DFT results

HSE06-D3(BJ)//r²SCAN+rVV10 run on 4H-SiC(0001), with one H on each top Si atom, reaction Si-H* + HfCp(NMe2)3 → Si-NMe2* + HfH(C5H5)(NMe2)2 (HfCp(NMe2)3 = (cyclopentadienyl)tris(dimethylamido)hafnium), 0.98 nm² cell (remark: r2SCAN+rVV10 missed its lab check on barriers; on the hexagonally stacked one of this polytype's two terraces) finished: E_a from the adsorbed state = 2.62 eV, transition-state energy relative to the separated reactants = 1.82 eV
optB88-vdW//r²SCAN+rVV10 run on clean Cu(111), reaction C12H28NSi* + H2O → SiMe2(nOct)(NMe2) + OH* at a full inhibitor layer of (dimethylamino)dimethyl(octyl)silane (bound by SiMe2(nOct)(NMe2) → SiC12H28N* + ½ H2; 1.3 per nm²), 1.48 nm² surface unit cell (remark: r2SCAN+rVV10 missed its lab check on layers' densities and losses; crowded by its periodic images) finished: E_a from the adsorbed state = 0.94 eV, transition-state energy relative to the separated reactants = 0.62 eV
rev-vdW-DF2//r²SCAN+rVV10 run on amorphous Al₂O₃ surface with an OH density of 7.2 nm⁻² and chemisorbed O-Co(CO)₂* formed when CoCp(CO)2 reacts at O-H* and releases CpH, reaction Co(CO)2* + H2 → CoH(CO)2* + H* (with that H on an atom that held the fragment), 1.11 nm² surface unit cell (remark: not checked against measurements; one patch of a glass that a learned potential made; the slab has a lower form) finished: E_a from the adsorbed state = 0.87 eV, transition-state energy relative to the separated reactants = 0.79 eV, adsorbed-product state energy with respect to the isolated reactants = 0.32 eV
r²SCAN+rVV10 run on amorphous WO3 with 4.1 OH per nm² (a model of tungsten's native oxide), carrying the product of O-H* + Ru(acac)2(CO)2 → O-Ru(acac)(CO)2* + Hacac, reaction Ru(acac)(CO)2* + H2 → RuH(CO)2* + Hacac, 1.46 nm² surface unit cell (remark: not checked against measurements; a lower path may exist; one patch of a glass that a learned potential made; the precursor's own reaction is doubtful) finished: E_a from the adsorbed state = 1.51 eV, transition-state energy relative to the separated reactants = 1.43 eV
rev-vdW-DF2//r²SCAN+rVV10 run on amorphous Si3N4 with 4.3 NH2 and 4.3 NH per nm², reaction Ru(acac)2(CO)2 → RuC12H14O6* (in which the surface's Si-N bond parts; Ru(acac)2(CO)2 = bis(acetylacetonato)dicarbonylruthenium), 2.33 nm² cell (remark: r2SCAN+rVV10 missed its lab check on barriers; its edge-sharing tetrahedra may be unusually reactive; one patch of a glass that a learned potential made; the slab has a lower form) finished: E_a from the adsorbed state = 1.35 eV, transition-state energy relative to the separated reactants = 0.49 eV
optB88-vdW//r²SCAN+rVV10 run on clean Ru(0001), reaction C5H9O2* + H2 → tBuCOOH + H* at a full inhibitor layer of pivalic acid (bound by tBuCOOH → C5H9O2* + ½ H2; 3.8 per nm²), 1.57 nm² surface unit cell (remark: r2SCAN+rVV10 missed its lab check on layers' densities and losses; a bond of the adsorbed molecule is much longer than in the gas) finished: E_a from the adsorbed state = 0.68 eV
r²SCAN+rVV10 run on clean Co(0001), reaction CoCp(CO)2 → Co(CO)2* + C5H5* (CoCp(CO)2 = dicarbonyl(cyclopentadienyl)cobalt), 0.84 nm² surface unit cell (remark: this method missed its lab check on barriers; a higher saddle may lie on the way; a lower path may exist; a structure isn't fully relaxed; an unconfirmed saddle; other bonds change too) finished: E_a from the adsorbed state = 0.03 eV, transition-state energy relative to the separated reactants = -2.69 eV, highest barrier measured from an on-path minimum = 0.10 eV
rev-vdW-DF2//r²SCAN+rVV10 run on aminated m-HfO₂(001) with 3.8 bridging NH₂/nm² and 3.8 bridging OH/nm², reaction O-H* + Ru(EtCp)2 → O-Ru(EtCp)* + EtCpH (Ru(EtCp)2 = bis(ethylcyclopentadienyl)ruthenium), 1.06 nm² surface unit cell (remark: r2SCAN+rVV10 missed its lab check on barriers; a higher saddle may lie on the way; crowded by its periodic images; the slab has a lower form) finished: E_a from the adsorbed state = 2.34 eV, transition-state energy relative to the separated reactants = 1.52 eV
HSE06-D3(BJ)//r²SCAN+rVV10 run on Si₀.₅Ge₀.₅(100)-(2×1):H (1 H per dimer atom), reaction Si-H* + B2H6 → Si-B2H5* + H2, 1.22 nm² surface unit cell (remark: r2SCAN+rVV10 missed its lab check on barriers; an approximate top, which may be no true saddle; one random arrangement of the alloy) finished: E_a from the adsorbed state = 1.61 eV, transition-state energy relative to the separated reactants = 1.33 eV
optB88-vdW//r²SCAN+rVV10 run on hydroxylated α-cristobalite SiO₂(101) (4.9 single silanols/nm²), reaction Ru(PhEt)(Et-chd) → Ru(PhEt)* + Et-chd (with further changes of bonds; Ru(PhEt)(Et-chd) = (1-ethyl-1,4-cyclohexadiene)(ethylbenzene)ruthenium), 1.63 nm² surface unit cell (remark: r2SCAN+rVV10 missed its lab check on barriers; a lower path may exist; other bonds change too; the saddle covers only part of the step; the saddle may be that of another motion) finished: E_a from the adsorbed state = 1.74 eV, transition-state energy relative to the separated reactants = 0.58 eV
ωB97M-V//r²SCAN+rVV10 run on product state of Ru(chd)(CO)₃ → Ru(chd)(CO)₂* + CO on amorphous Ta₂O₅ with 4.7 OH per nm², reaction Ru(chd)(CO)2* + H2 → Ru(chd)(CO)2(H2) (which leaves the surface), 1.27 nm² surface unit cell (remark: not checked against measurements; one patch of a glass that a learned potential made; the precursor's own reaction is doubtful; the saddle may be that of another motion; the slab has a lower form) finished: E_a from the adsorbed state = 0.62 eV, transition-state energy relative to the separated reactants = 0.51 eV
rev-vdW-DF2//r²SCAN+rVV10 run on amorphous MoO3 with 4.1 OH per nm² (a model of molybdenum's native oxide), carrying the product of Ru(PhEt)(Et-chd) → Ru(PhEt)* + Et-chd, reaction Ru(PhEt)* + H2 → RuH(PhEt)* + H* (with that H on an atom that held the fragment), 1.46 nm² surface unit cell (remark: not checked against measurements; a lower path may exist; a structure isn't fully relaxed; from a constrained structure, not a true saddle; includes a rearrangement of the surface; its electronic state is in doubt; one patch of a glass that a learned potential made; the precursor's own reaction is doubtful) finished: E_a from the adsorbed state = 1.06 eV